According to PBEsol, rhombohedral GaIn3N7Sc3 (R3m, No. 160) (remark: without LO-TO splitting) has a highest zone-center phonon of 629 cm⁻¹. At the SevenNet-l3i5 (machine-learned potential) level, rhombohedral H6OsTh (R-3m, No. 166) (at 4 GPa) (remark: without LO-TO splitting) shows a highest zone-center phonon of 2227 cm⁻¹. At the HSE12 level, tetragonal InNSc2Y (P4/mmm, No. 123) (+0.75% uniaxial strain along [110]) (remark: without LO-TO splitting) shows a highest zone-center phonon of 483 cm⁻¹. According to r2SCAN, tetragonal IrPt (P4/nmm, No. 129) (remark: without LO-TO splitting) has a highest zone-center phonon of 205 cm⁻¹. According to PET-OMat-S (machine-learned potential), tetragonal Au2Nb3 (I4/mmm, No. 139) (remark: without LO-TO splitting) has a highest zone-center phonon of 232 cm⁻¹. At the MACE-MPA-0 (machine-learned potential) level, trigonal CaInLaZn3 (P3m1, No. 156) (on the lattice of BaLaZn3In) (remark: without LO-TO splitting) shows a highest zone-center phonon of 141 cm⁻¹. According to CHGNet 0.3.0 (machine-learned potential), trigonal AsF6NiRb (P3, No. 143) (on the lattice of RbNiSbF6) (remark: without LO-TO splitting) has a highest zone-center phonon of 430 cm⁻¹. According to MACE-MPA-0 (machine-learned potential), cubic GeP2 (Pa-3, No. 205) (remark: without LO-TO splitting) has a highest zone-center phonon of 464 cm⁻¹. According to r2SCAN, tetragonal AgAs2In3Te2 (P-4m2, No. 115) (remark: without LO-TO splitting) has a highest zone-center phonon of 210 cm⁻¹. According to MACE-MPA-0 (machine-learned potential), monoclinic B4LuY3 (Cm, No. 8) (-0.8% biaxial strain in the (001) plane) (remark: without LO-TO splitting) has a highest zone-center phonon of 923 cm⁻¹. At the PBEsol level, AgCuAsO4 (I-4) (+4.5% shear strain between [100] and [001]) (remark: without LO-TO splitting) shows a highest zone-center phonon of 744 cm⁻¹. According to r2SCAN, cubic BiLaNi (F-43m, No. 216) (+3.6% shear strain between [001] and [110]) (remark: without LO-TO splitting) has a highest zone-center phonon of 139 cm⁻¹. According to HSE12s, tetragonal AgGe2Zr (P4/nmm, No. 129) (remark: without LO-TO splitting) has a highest zone-center phonon of 226 cm⁻¹. According to PBEsol, orthorhombic Ag5Cr (Cmmm, No. 65) (remark: without LO-TO splitting) has a highest zone-center phonon of 195 cm⁻¹. According to PET-OMat-S (machine-learned potential), HgZnS2 (Pmc21) (remark: without LO-TO splitting) has a highest zone-center phonon of 305 cm⁻¹. According to r2SCAN, orthorhombic Nb2Pd (Fmmm, No. 69) (+0.5% biaxial strain in the (100) plane) (remark: without LO-TO splitting) has a highest zone-center phonon of 225 cm⁻¹.